Q: What does DFT-r2SCAN give for an unsupported 2.9-nm-thick nanosheet with (0001) faces, made of Re (rhenium) (space group P63/mmc, No. 194) (13 atomic layers) (remark: this method missed its lab check on elements' work functions)?
A: The work function is 4.96 eV.

Task: estimate the r2SCAN+rVV10 result for the band of the Si-O stretch of OH bonded to Si (the higher in wavenumber of 2 such; one mode per cell) at the reacting site after the step O-SiMe3* + SiH(NMe2)3 → O-SiH(NMe2)2* + SiMe3(NMe2) (earlier: SiMe3(NMe2) binds at O-H and loses NMe2 as HNMe2) on α-cristobalite SiO2(101) surface with 4.9 single silanol groups per nm² (1.6 nm² cell) (remark: such values missed their lab check in r2SCAN+rVV10; the product may have lower forms).
Answer: harmonic wavenumber 974 cm-1 and harmonic wavenumber with D in place of H 970 cm-1

Task: estimate the ωB97M-V/SMD//B3LYP-D4 result for the first transition state in the aqueous oxidation of the Si-Ge bond of SiH(GeH3)2-GeH3 (a cluster model of SiGe) by H2O2 with F⁻ (3 further explicit waters, etchant at 1 mol/L, its parts already together, multistep oxidation; at this point: Si-O forms and 2 H transfers).
Answer: Si-Ge Wiberg bond order (bond to the leaving group) 0.97, intrinsic atomic orbital charge on the central Si 0.30 e, intrinsic atomic orbital charge on the leaving Ge 0.22 e and Si-O Wiberg bond order (forming bond) 0.17

Task: estimate the G0W0@ωB97X-D3(BJ)//ωB97X-D3(BJ) result for gaseous IrCp(OH2) (name: aqua(cyclopentadienyl)iridium) (remark: not checked against measurements; a ground state's spin is unsure).
Answer: binding energy of occupied level 19 (counted from the highest, with levels of like energy grouped) 22.2 eV, binding energy of occupied level 20 (counted from the highest, with levels of like energy grouped) 26.6 eV and binding energy of occupied level 21 (counted from the highest, with levels of like energy grouped) 34.0 eV

Task: estimate the binary-encounter-Bethe (BEB) theory on G0W0 levels//ωB97X-D3(BJ) result for gaseous Rh(SiH3)(CO)2 (name: dicarbonyl(silyl)rhodium) (remark: not checked against measurements).
Answer: total electron-impact ionization cross section at 50 eV 16.5 Å², total electron-impact ionization cross section at 70 eV 17.4 Å², total electron-impact ionization cross section at 100 eV 17.1 Å², total electron-impact ionization cross section at 200 eV 13.9 Å², total electron-impact ionization cross section at 500 eV 8.33 Å² and total electron-impact ionization cross section at 1000 eV 5.10 Å²

Task: estimate the r2SCAN on HSE06 geometries result for the Sc–N complex (Sc_Al–N_i) in AlN (aluminium nitride) (charge +1, spin 1, about Cs symmetry, nucleus: N with 1 N at 1.26 Å, 1 Al at 1.83 Å and 1 Sc at 2.14 Å, part of the defect and with the most spin).
Answer: quadrupole coupling eQVzz/h of ¹⁴N -0.98 MHz and net spin on the atom (in its Voronoi cell) 0.896 electrons

Q: What does rev-vdW-DF2 give for CH2CH2OH/Ru(0001) precovered with hfac at a density of 1.3 nm⁻² (1.59 nm² cell, hfac: hexafluoroacetylacetonate) (remark: this method missed its lab check on clean surfaces)?
A: The formation energy (against CH4(g), H2O(g) and H2(g)) is 0.80 eV.

Task: estimate the HISS result for an As dangling bond (backed by one Al, one Ga and one In) with added OH near the interface of Al2O3 on As-terminated In0.5Ga0.5As(001) (1.1 Å into the In0.5Ga0.5As from interface 1, the upper As-terminated (001) face of In0.5Ga0.5As against Al2O3) (remark: one site in one model; shallow levels aren't counted; a lower structure may be missing; the passivant doesn't stay bonded at the defect; the defect moves or rebonds away from this site).
Answer: stable charge across the gap of In0.5Ga0.5As 0.00 e